Relaxed structures from a DFT study of Hf on In's site near the interface of amorphous HfO2 on amorphous In3GaZn2O8

They can include metastable forms and reference structures, such as a clean host or a free molecule. Learned potentials proposed many of the starting structures, and made any amorphous part.

A periodic cell (Ga10Hf41In29O160Zn20, net moment 1 μB), relaxed in r2SCAN:
260
Lattice="11 0 0 0 11 0 0 0 26.6804" pbc="T T T"
O 4.338 5.717 0.321
In 1.726 9.245 0.277
O 5.065 10.985 0.509
Ga 0.833 4.069 0.739
O 3.477 8.243 0.724
In 9.622 1.818 0.948
O 10.502 5.376 0.897
Zn 5.055 1.859 1.067
O 0.417 7.757 1.119
O 6.984 5.285 1.43
Zn 6.907 7.385 1.422
O 7.423 9.632 1.472
O 8.858 7.327 1.575
In 9.628 9.373 1.803
O 0.562 2.6 1.897
O 0.714 10.18 1.924
In 1.853 0.938 2.042
O 1.934 5.023 2.001
In 4.853 9.492 1.968
In 3.661 6.479 2.106
Zn 7.226 0.387 2.279
In 8.874 5.254 2.321
O 3.554 2.151 2.399
Ga 0.738 6.443 2.41
O 9.239 0.389 2.481
O 6.392 2.239 2.515
Zn 5.923 4.096 2.479
O 9.118 3.187 2.747
O 5.388 7.591 2.759
O 3.136 10.395 2.968
Zn 3.01 3.774 3.313
O 2.128 7.307 3.314
O 4.581 5 3.483
O 5.802 10.678 3.549
O 10.518 5.874 3.666
Zn 4.292 0.875 3.79
In 1.574 9.219 3.776
Zn 7.751 2.386 3.945
O 10.292 9.064 3.902
In 10.959 3.41 3.959
O 0.699 1.293 4.231
O 7.89 5.62 4.218
In 9.98 0.109 4.527
In 5.772 6.57 4.656
In 9.251 7.362 4.681
O 1.842 3.845 4.848
O 7.285 8.068 4.931
O 8.034 0.668 4.954
In 6.655 9.931 5.341
O 3.535 1.383 5.439
O 7.058 3.072 5.643
O 9.793 3.678 5.657
Ga 8.084 4.64 5.826
O 3.876 6.887 5.764
O 1.895 9.164 5.85
In 1.562 1.406 6.189
In 2.587 5.266 6.185
O 6.297 5.453 6.333
O 4.758 9.714 6.397
O 10.749 0.107 6.533
O 9.908 7.998 6.553
Ga 3.418 8.431 6.634
Zn 5.477 3.567 6.771
Ga 4.256 0.443 6.852
In 7.636 1.437 6.953
Zn 0.331 9.229 6.985
O 7.481 10.366 7.223
O 5.566 1.581 7.423
O 3.772 4.133 7.429
O 8.787 5.379 7.422
O 1.026 5.566 7.489
In 10.537 4.035 7.68
O 2.73 0.443 7.864
O 0.851 2.359 7.95
Ga 9.121 7.128 7.92
O 9.069 2.339 8.104
Zn 6.49 6.036 8.12
O 2.988 8.1 8.467
In 10.345 0.609 8.563
O 6.358 4.058 8.749
O 7.524 7.596 8.756
O 0.556 9.761 8.908
Zn 1.385 6.728 8.986
In 7.027 9.723 9.11
O 10.37 7.048 9.275
Zn 5.393 1.352 9.417
Zn 2.137 2.079 9.371
In 4.345 4.482 9.405
In 2.666 10.008 9.453
O 4.905 10.432 9.627
O 7.262 1.16 9.722
O 5.311 6.394 9.722
O 9.081 10.036 9.736
In 7.998 3.339 9.763
O 10.009 4.267 9.816
O 4.009 2.53 9.979
O 2.697 5.593 10.272
Ga 10.518 8.795 10.274
O 10.433 1.225 10.526
In 3.735 7.401 10.607
O 2.303 0.587 10.753
Ga 9.766 5.936 10.779
O 1.293 7.821 10.758
In 6.968 7.07 11.027
O 6.571 9.091 11.137
O 1.601 3.11 11.155
O 7.975 5.275 11.176
In 8.536 0.558 11.257
O 9.141 7.678 11.34
In 10.555 3.045 11.617
O 3.45 9.18 11.582
Ga 5.098 10.139 11.595
O 8.457 2.695 11.786
Zn 0.758 0.389 11.859
In 3.591 1.923 11.992
Hf 2.002 4.837 12.084
O 10.909 5.295 12.144
O 10.852 9.675 12.06
O 5.447 0.903 12.245
O 3.854 4.046 12.359
O 5.219 6.809 12.448
In 1.391 8.339 12.788
Zn 8.054 4.256 12.918
O 8.072 10.674 13.041
In 9.132 8.791 13.116
O 10.803 1.519 13.152
Ga 4.944 5.186 13.274
O 2.275 6.437 13.42
O 2.586 0.984 13.572
O 5.179 9.859 13.649
O 6.368 4.166 13.753
O 1.225 3.913 13.863
O 10.695 7.563 13.921
Zn 5.804 8.029 13.939
O 7.663 7.652 13.989
Hf 6.359 0.418 14.221
O 9.26 4.633 14.378
Hf 0.045 5.66 14.405
Zn 3.376 10.37 14.369
Zn 9.77 0.735 14.692
Hf 1.174 2.039 14.697
O 2.25 8.771 14.689
O 4.338 5.354 15.04
O 5.211 1.948 15.064
O 8.072 0.434 15.4
Hf 3.106 6.987 15.414
O 0.478 10.969 15.377
Zn 8.284 6.74 15.525
O 10.429 2.451 15.663
Hf 5.83 3.913 15.743
O 4.878 8.004 15.657
O 1.5 5.839 15.935
O 2.459 2.431 16.208
O 5.825 10.77 16.155
O 7.499 2.817 16.341
O 10.005 5.994 16.255
O 3.091 10.76 16.302
Hf 9.253 3.911 16.411
O 6.99 5.449 16.355
Hf 1.346 9.758 16.676
Hf 4.342 1.241 16.835
O 7.64 7.961 17.018
Hf 5.803 8.944 17.188
Hf 7.792 0.941 17.324
O 4.69 3.413 17.321
O 2.493 7.846 17.301
O 10.798 8.313 17.377
O 0.108 4.119 17.606
Hf 0.628 6.44 17.705
O 9.483 10.699 17.653
Hf 1.99 3.336 17.911
O 8.618 4.657 18.208
O 5.94 1.286 18.3
O 9.219 2.081 18.268
Hf 7.077 6.032 18.33
Hf 9.029 8.825 18.326
O 5.3 7.392 18.407
O 4.49 9.905 18.518
O 7.221 10.042 18.506
O 1.281 10.681 18.472
O 3.352 1.905 18.66
O 2.178 5.18 18.74
O 0.879 2.139 19.118
Hf 10.472 0.568 19.242
O 5.975 4.833 19.329
Hf 5.237 3.015 19.433
Hf 10.032 3.679 19.439
Hf 3.599 8.153 19.369
O 10.665 5.874 19.515
O 8.339 7.199 19.476
O 1.472 7.713 19.731
O 10.003 9.492 19.992
Hf 5.897 10.705 20.031
Hf 2.497 0.679 20.078
O 6.822 2.446 20.494
O 4.511 1.04 20.712
O 9.816 1.943 20.718
O 8.697 4.51 20.726
Hf 1.519 5.777 20.659
O 3.618 6.589 20.659
O 2.713 9.707 20.72
O 5.083 9.041 20.903
O 0.635 0.183 21.004
O 0.476 3.993 21.039
O 4.28 3.694 21.127
Hf 9.284 6.352 21.145
Hf 0.698 9.075 21.191
O 7.331 10.66 21.377
O 2.295 1.927 21.705
O 0.095 6.98 21.884
Hf 7.488 3.476 21.997
Hf 0.313 2.141 22.091
O 8.02 7.616 22.086
Hf 4.398 5.493 22.212
O 6.41 5.196 22.381
O 2.259 5.635 22.541
Hf 4.146 2.145 22.644
Hf 3.906 9.127 22.588
Hf 8.205 9.53 22.664
O 1.962 8.56 22.812
O 10.221 9.398 22.79
O 4.187 0.027 23.105
O 8.857 5.366 23.079
O 6.185 2.349 23.243
O 8.896 2.607 23.277
O 4.807 7.361 23.268
O 4.033 4.047 23.612
O 0.602 0.666 23.726
O 0.44 3.245 23.813
Hf 7.258 6.584 23.806
Hf 1.35 6.867 23.835
O 8.616 10.918 24.25
O 7.275 8.646 24.261
Hf 9.726 4.196 24.542
O 3.214 1.833 24.551
Hf 7.517 1.698 24.682
Hf 10.507 10.238 24.695
O 3.751 9.187 24.849
O 6.13 0.178 24.917
O 10.93 5.9 24.898
O 5.756 5.778 24.994
O 2.803 6.295 25.048
O 0.589 8.494 25.239
Hf 4.121 0.11 25.259
Hf 1.176 1.877 25.278
O 8.042 3.504 25.488
O 8.403 6.26 25.49
Hf 3.863 4.292 25.586
Hf 4.487 7.368 25.593
Hf 7.28 9.881 26.078
O 10.842 0.547 26.205
O 10.597 3.105 26.186
O 9.289 9.137 26.212
O 5.299 3.115 26.323
O 2.167 3.506 26.274
Zn 6.753 4.672 26.308
Hf 10.032 7.104 26.351
O 2.384 0.301 26.501
O 6.048 8.269 26.547
O 7.924 0.95 26.638

A periodic cell (Ga10Hf41In29O160Zn20, net moment 1 μB), relaxed in r2SCAN:
260
Lattice="11 0 0 0 11 0 0 0 26.6804" pbc="T T T"
O 4.343 5.709 0.326
In 1.73 9.239 0.275
O 5.065 10.984 0.512
Ga 0.838 4.066 0.739
O 3.48 8.236 0.732
In 9.626 1.814 0.95
O 10.512 5.376 0.903
Zn 5.067 1.861 1.06
O 0.425 7.754 1.121
O 6.987 5.285 1.438
Zn 6.916 7.385 1.42
O 7.431 9.626 1.472
O 8.867 7.33 1.573
In 9.634 9.377 1.811
O 0.569 2.595 1.897
O 0.721 10.176 1.926
In 1.862 0.932 2.036
O 1.94 5.018 2.005
In 4.859 9.489 1.968
In 3.67 6.475 2.111
Zn 7.231 0.388 2.263
In 8.883 5.264 2.324
O 3.56 2.15 2.384
Ga 0.747 6.443 2.412
O 9.242 0.393 2.496
O 6.389 2.239 2.525
Zn 5.932 4.1 2.497
O 9.122 3.192 2.737
O 5.397 7.591 2.764
O 3.146 10.394 2.971
Zn 3.017 3.766 3.305
O 2.139 7.3 3.326
O 4.583 5 3.501
O 5.82 10.675 3.547
O 10.531 5.881 3.673
Zn 4.316 0.882 3.771
In 1.585 9.217 3.779
Zn 7.774 2.366 3.936
In 10.96 3.404 3.945
O 10.305 9.071 3.908
O 0.708 1.29 4.235
O 7.908 5.647 4.21
In 9.996 0.107 4.555
In 5.79 6.598 4.66
In 9.28 7.373 4.708
O 1.843 3.816 4.844
O 7.312 8.088 4.948
O 8.056 0.676 4.984
In 6.669 9.949 5.347
O 3.572 1.401 5.419
O 7.083 3.083 5.618
O 9.799 3.685 5.645
Ga 8.104 4.658 5.807
O 3.895 6.902 5.79
O 1.902 9.161 5.853
In 2.59 5.279 6.142
In 1.6 1.472 6.173
O 6.33 5.47 6.317
O 4.772 9.713 6.418
O 10.784 0.141 6.566
Zn 5.475 3.568 6.638
O 9.961 8.05 6.566
Ga 3.417 8.444 6.651
Ga 4.272 0.455 6.841
In 7.641 1.467 6.983
Zn 0.379 9.281 7.029
O 7.456 10.396 7.239
O 3.792 4.093 7.316
O 5.569 1.608 7.414
O 8.836 5.439 7.386
O 0.996 5.606 7.404
In 10.541 4.061 7.666
O 2.72 0.442 7.81
O 0.876 2.406 7.949
Ga 9.218 7.156 7.934
O 9.094 2.381 8.098
Zn 6.593 6.063 8.098
O 2.936 8.136 8.496
In 10.393 0.701 8.573
O 6.449 4.093 8.682
O 7.614 7.618 8.752
Zn 1.442 6.67 8.947
O 0.546 9.762 8.996
In 6.964 9.691 9.086
In 4.459 4.46 9.272
O 10.478 7.147 9.341
Zn 5.394 1.391 9.414
Zn 2.112 2.237 9.424
In 2.687 10.105 9.447
O 4.902 10.482 9.599
O 7.256 1.308 9.743
O 5.373 6.432 9.682
O 8.986 10.142 9.71
In 8.039 3.392 9.787
O 10.013 4.343 9.803
O 4.024 2.569 9.98
O 2.8 5.444 9.989
Ga 10.296 8.904 10.218
In 3.746 7.37 10.541
O 10.41 1.267 10.55
O 2.284 0.689 10.742
Ga 9.749 5.971 10.8
O 1.553 3.249 11.115
O 1.61 7.144 11.113
In 6.924 7.076 11.072
O 6.483 9.087 11.101
O 7.963 5.305 11.198
In 8.485 0.643 11.271
O 9.079 7.727 11.313
O 3.37 9.208 11.472
Ga 5.032 10.165 11.584
In 10.583 3.07 11.736
Zn 0.742 0.366 11.822
O 8.49 2.751 11.836
Hf 1.943 5.093 11.877
O 10.946 9.563 11.924
In 3.561 2.037 12.005
O 5.405 0.923 12.245
O 10.83 5.308 12.183
O 3.73 4.161 12.336
O 5.14 6.824 12.447
In 1.415 8.301 12.837
Zn 8.027 4.304 12.951
O 8.053 10.637 13.002
In 9.136 8.786 13.129
O 10.791 1.427 13.162
Ga 4.868 5.193 13.283
O 2.585 1.022 13.567
O 2.186 6.362 13.582
O 5.127 9.854 13.616
O 6.307 4.164 13.715
O 1.126 3.889 13.803
O 7.635 7.625 13.946
O 10.675 7.58 13.943
Zn 5.774 8.034 13.938
Hf 6.332 0.401 14.208
O 9.237 4.665 14.405
Hf 0.083 5.646 14.426
Zn 3.339 10.399 14.376
Zn 9.778 0.707 14.747
Hf 1.161 2.074 14.672
O 2.268 8.762 14.711
O 5.206 1.937 15.05
O 4.341 5.343 15.075
O 8.052 0.406 15.38
O 0.47 10.933 15.386
Zn 8.287 6.721 15.493
Hf 3.092 6.945 15.456
O 10.41 2.444 15.661
Hf 5.832 3.9 15.726
O 4.867 7.989 15.656
O 1.508 5.769 16.012
O 5.8 10.753 16.137
O 2.445 2.439 16.198
O 7.498 2.795 16.326
O 7.009 5.423 16.342
O 10.013 5.994 16.275
O 3.076 10.766 16.312
Hf 9.238 3.913 16.415
Hf 1.34 9.745 16.686
Hf 4.33 1.244 16.828
O 7.631 7.945 17
Hf 5.79 8.929 17.181
Hf 7.78 0.925 17.314
O 4.705 3.397 17.308
O 2.482 7.832 17.325
O 10.791 8.306 17.387
O 0.074 4.094 17.626
O 9.472 10.685 17.644
Hf 0.607 6.431 17.732
Hf 1.957 3.327 17.907
O 8.597 4.635 18.219
O 5.929 1.271 18.293
O 9.193 2.055 18.284
Hf 7.067 6.019 18.32
Hf 9.014 8.811 18.319
O 5.289 7.377 18.401
O 4.48 9.887 18.517
O 7.208 10.028 18.496
O 1.268 10.668 18.482
O 3.338 1.907 18.654
O 2.161 5.151 18.766
O 0.862 2.121 19.124
Hf 10.453 0.55 19.247
O 5.961 4.826 19.325
Hf 5.227 3.007 19.426
Hf 3.586 8.138 19.368
Hf 10.008 3.658 19.451
O 10.648 5.856 19.53
O 8.326 7.184 19.469
O 1.456 7.694 19.74
O 9.988 9.479 19.991
Hf 5.884 10.692 20.024
Hf 2.484 0.67 20.071
O 6.808 2.437 20.492
O 4.499 1.028 20.705
O 9.801 1.924 20.728
O 8.683 4.501 20.739
Hf 1.504 5.757 20.672
O 3.607 6.579 20.664
O 2.702 9.695 20.717
O 5.074 9.03 20.904
O 0.625 0.17 21.008
O 4.278 3.684 21.129
O 0.459 3.975 21.051
Hf 9.27 6.345 21.149
Hf 0.687 9.063 21.192
O 7.321 10.651 21.371
O 2.287 1.915 21.703
O 0.082 6.969 21.895
Hf 7.47 3.464 21.998
Hf 0.305 2.126 22.092
O 8.008 7.615 22.086
Hf 4.393 5.484 22.212
O 6.404 5.19 22.386
Hf 4.137 2.135 22.64
O 2.252 5.623 22.551
Hf 3.898 9.118 22.585
Hf 8.195 9.529 22.664
O 1.953 8.552 22.813
O 10.21 9.394 22.793
O 4.186 0.017 23.105
O 8.853 5.369 23.088
O 6.175 2.339 23.249
O 8.882 2.604 23.282
O 4.797 7.354 23.272
O 4.029 4.039 23.613
O 0.601 0.656 23.73
O 0.433 3.232 23.814
Hf 7.255 6.581 23.809
Hf 1.346 6.86 23.84
O 7.269 8.643 24.264
O 8.609 10.917 24.256
O 3.209 1.823 24.549
Hf 9.724 4.189 24.542
Hf 7.508 1.699 24.691
Hf 10.501 10.232 24.696
O 6.127 0.173 24.921
O 10.927 5.893 24.903
O 3.742 9.181 24.855
O 5.753 5.775 24.997
O 2.8 6.29 25.057
O 0.585 8.488 25.241
Hf 4.12 0.103 25.258
Hf 1.174 1.872 25.279
O 8.044 3.503 25.498
O 8.397 6.266 25.5
Hf 3.867 4.287 25.587
Hf 4.484 7.364 25.595
Hf 7.281 9.876 26.078
O 10.839 0.544 26.207
O 10.599 3.104 26.189
O 9.29 9.137 26.214
O 5.309 3.107 26.309
O 2.171 3.499 26.275
Zn 6.757 4.676 26.314
Hf 10.034 7.103 26.355
O 2.383 0.295 26.504
O 6.044 8.269 26.553
O 7.918 0.948 26.65

A periodic cell (Ga10Hf41In29O160Zn20, charge +1), relaxed in r2SCAN:
260
Lattice="11 0 0 0 11 0 0 0 26.6804" pbc="T T T"
O 4.346 5.723 0.33
In 1.725 9.242 0.271
O 5.062 10.997 0.526
Ga 0.842 4.068 0.742
O 3.473 8.247 0.737
In 9.633 1.818 0.949
O 10.516 5.383 0.917
Zn 5.056 1.87 1.067
O 0.408 7.773 1.133
O 6.993 5.291 1.435
Zn 6.911 7.388 1.427
O 7.427 9.629 1.481
O 8.86 7.33 1.605
In 9.63 9.379 1.802
O 0.578 2.601 1.915
O 0.717 10.19 1.932
In 1.876 0.936 2.001
O 1.94 5.028 2
In 4.859 9.492 1.965
In 3.659 6.488 2.107
Zn 7.219 0.407 2.232
In 8.879 5.252 2.328
O 3.561 2.152 2.407
Ga 0.734 6.442 2.408
O 9.237 0.394 2.487
O 6.398 2.253 2.517
Zn 5.916 4.105 2.461
O 9.129 3.186 2.761
O 5.385 7.595 2.772
O 3.137 10.397 2.968
Zn 3.013 3.78 3.299
O 2.122 7.305 3.319
O 4.586 5.004 3.484
O 5.805 10.693 3.543
O 10.519 5.885 3.674
Zn 4.281 0.868 3.798
In 1.572 9.219 3.755
Zn 7.747 2.383 3.946
O 10.291 9.076 3.909
In 10.971 3.402 3.962
O 7.898 5.622 4.227
O 0.688 1.294 4.257
In 9.97 0.116 4.524
In 5.774 6.568 4.655
In 9.248 7.365 4.665
O 1.847 3.87 4.828
O 7.286 8.073 4.922
O 8.031 0.669 4.962
In 6.649 9.935 5.324
O 3.52 1.369 5.448
O 7.066 3.069 5.651
O 9.803 3.672 5.655
Ga 8.091 4.635 5.827
O 3.868 6.887 5.756
O 1.882 9.177 5.831
In 1.554 1.346 6.203
In 2.59 5.263 6.184
O 6.3 5.456 6.33
O 4.751 9.709 6.373
O 10.726 0.083 6.533
O 9.906 7.974 6.543
Ga 3.404 8.435 6.618
Zn 5.483 3.566 6.777
Ga 4.254 0.431 6.859
In 7.63 1.428 6.963
Zn 0.322 9.209 6.979
O 7.463 10.357 7.212
O 5.56 1.576 7.415
O 3.782 4.143 7.427
O 8.791 5.361 7.424
O 1.03 5.553 7.487
In 10.544 4.02 7.677
O 2.724 0.404 7.862
O 0.852 2.337 7.94
Ga 9.123 7.11 7.916
O 9.075 2.328 8.095
Zn 6.48 6.029 8.122
O 2.976 8.092 8.441
In 10.338 0.593 8.565
O 6.356 4.049 8.745
O 7.526 7.583 8.744
O 0.546 9.75 8.895
Zn 1.394 6.722 8.985
In 7.021 9.705 9.099
O 10.377 7.038 9.268
Zn 5.394 1.343 9.419
Zn 2.124 2.059 9.376
In 4.34 4.471 9.412
In 2.659 9.975 9.464
O 4.915 10.422 9.607
O 7.267 1.161 9.703
O 5.307 6.384 9.721
O 9.073 10.03 9.722
In 8.001 3.336 9.757
O 10.012 4.255 9.805
O 4.001 2.516 9.963
O 2.691 5.587 10.268
Ga 10.513 8.789 10.267
O 10.431 1.215 10.523
In 3.74 7.373 10.644
O 2.297 0.569 10.745
O 1.304 7.837 10.744
Ga 9.768 5.926 10.77
In 6.971 7.058 11.032
O 1.599 3.097 11.142
O 6.57 9.076 11.121
O 7.977 5.265 11.163
In 8.53 0.554 11.251
O 9.141 7.67 11.327
In 10.554 3.034 11.619
O 3.462 9.176 11.555
Ga 5.106 10.132 11.585
O 8.454 2.689 11.775
Zn 0.758 0.381 11.866
In 3.59 1.912 11.985
O 10.843 9.667 12.049
Hf 2 4.817 12.089
O 10.908 5.286 12.132
O 5.448 0.897 12.224
O 3.864 4.04 12.332
O 5.212 6.802 12.439
In 1.374 8.326 12.785
Zn 8.051 4.246 12.914
O 8.059 10.66 13.025
In 9.123 8.783 13.108
O 10.797 1.512 13.15
Ga 4.939 5.176 13.271
O 2.281 6.432 13.398
O 2.58 0.973 13.559
O 5.176 9.854 13.635
O 6.367 4.162 13.745
O 1.226 3.902 13.852
O 10.683 7.551 13.909
Zn 5.8 8.026 13.939
O 7.655 7.629 13.966
Hf 6.356 0.413 14.22
O 9.261 4.615 14.37
Hf 0.036 5.649 14.401
Zn 3.374 10.363 14.367
Zn 9.771 0.733 14.702
Hf 1.175 2.024 14.702
O 2.248 8.764 14.672
O 4.333 5.348 15.031
O 5.205 1.941 15.055
O 8.07 0.422 15.392
Hf 3.102 6.986 15.409
O 0.482 10.965 15.373
Zn 8.274 6.738 15.521
O 10.432 2.448 15.664
Hf 5.829 3.907 15.739
O 4.874 8 15.652
O 1.493 5.837 15.923
O 5.821 10.765 16.149
O 2.46 2.429 16.206
O 9.997 5.986 16.246
O 7.497 2.806 16.332
O 3.088 10.755 16.297
Hf 9.248 3.904 16.413
O 6.989 5.441 16.353
Hf 1.344 9.753 16.682
Hf 4.34 1.236 16.834
O 7.637 7.958 17.012
Hf 5.8 8.94 17.187
Hf 7.79 0.934 17.321
O 4.695 3.406 17.318
O 2.484 7.844 17.29
O 10.793 8.306 17.375
O 0.103 4.118 17.605
Hf 0.624 6.434 17.699
O 9.482 10.695 17.651
Hf 1.985 3.333 17.911
O 8.614 4.652 18.209
O 5.939 1.28 18.299
O 9.215 2.079 18.266
Hf 7.072 6.027 18.33
Hf 9.026 8.82 18.326
O 5.296 7.387 18.404
O 4.487 9.901 18.517
O 7.218 10.037 18.503
O 1.279 10.678 18.473
O 3.35 1.903 18.659
O 2.174 5.178 18.737
O 0.875 2.137 19.12
Hf 10.467 0.566 19.242
O 5.974 4.827 19.334
Hf 5.236 3.009 19.432
Hf 10.028 3.678 19.441
Hf 3.601 8.15 19.375
O 10.663 5.874 19.515
O 8.333 7.195 19.476
O 1.476 7.713 19.733
O 10.002 9.488 19.991
Hf 5.895 10.701 20.03
Hf 2.495 0.677 20.078
O 6.818 2.436 20.497
O 4.508 1.035 20.714
O 9.812 1.943 20.719
O 8.698 4.509 20.735
Hf 1.517 5.776 20.658
O 3.618 6.583 20.662
O 2.71 9.707 20.726
O 5.077 9.035 20.902
O 0.632 0.184 21.005
O 0.476 3.99 21.041
O 4.285 3.688 21.133
Hf 9.282 6.354 21.143
Hf 0.696 9.074 21.192
O 7.325 10.654 21.382
O 2.295 1.923 21.709
O 0.094 6.98 21.886
Hf 7.483 3.47 21.995
Hf 0.313 2.141 22.086
O 8.017 7.617 22.092
Hf 4.398 5.487 22.213
O 6.411 5.193 22.388
O 2.258 5.632 22.545
Hf 4.146 2.141 22.645
Hf 3.903 9.127 22.588
Hf 8.2 9.53 22.671
O 1.959 8.559 22.819
O 10.215 9.401 22.796
O 4.196 0.023 23.113
O 8.861 5.372 23.091
O 6.186 2.347 23.256
O 8.89 2.608 23.285
O 4.801 7.362 23.276
O 4.033 4.044 23.618
O 0.603 0.664 23.73
O 0.437 3.242 23.818
Hf 7.26 6.581 23.806
Hf 1.351 6.864 23.833
O 7.273 8.642 24.274
O 8.611 10.916 24.268
Hf 9.726 4.195 24.543
O 3.212 1.826 24.556
Hf 7.515 1.703 24.691
Hf 10.507 10.24 24.694
O 6.131 0.179 24.934
O 10.931 5.9 24.91
O 3.74 9.189 24.862
O 5.757 5.782 24.999
O 2.803 6.295 25.059
O 0.586 8.494 25.246
Hf 4.125 0.109 25.262
Hf 1.178 1.883 25.272
O 8.054 3.5 25.509
O 8.4 6.263 25.508
Hf 3.868 4.3 25.59
Hf 4.486 7.371 25.591
Hf 7.285 9.875 26.08
O 10.847 0.552 26.211
O 10.606 3.113 26.201
O 9.293 9.138 26.227
O 5.307 3.128 26.334
O 2.178 3.498 26.286
Zn 6.766 4.685 26.307
Hf 10.034 7.103 26.356
O 2.387 0.3 26.518
O 6.038 8.28 26.567
O 7.921 0.95 26.664
